| compound | space group | case | method | remark | isotropic ¹⁷O hyperfine coupling a [MHz] | axial ¹⁷O hyperfine coupling b (A∥ = a + 2b) [MHz] | quadrupole coupling eQVzz/h of ¹⁷O [MHz] | field-gradient asymmetry η | net spin on the atom (in its Voronoi cell) [electrons] | net s spin on the atom (in its PAW sphere) [electrons] |
|---|---|---|---|---|---|---|---|---|---|---|
| monoclinic HfO2 | P21/c | Ni on Hf's site, charge 0, spin 1, about C1 symmetry, nucleus: O with 3 Hf at 2.04 to 2.18 Å, 4.02 Å from the atom with the most spin | DFT-HSE06 | the ground state is unsure | -5.03 | -3.93 | 1.29 | 0.81 | 0.042 | 0.002 |
| quartz (O$_{2}$Si) | P3$_{2}$21 | complex of a substitutional germanium impurity at the silicon site and a substitutional aluminum impurity at the silicon site, charge 0, spin 1/2, about C1 symmetry, nucleus: O with 1 Si at 1.59 Å and 1 Al at 1.69 Å, 2.72 Å from the atom with the most spin | DFT-HSE06 | HSE06, which gave the structure, may spread the hole too far | -2.94 | -9.46 | -3.43 | 0.57 | 0.054 | 0.001 |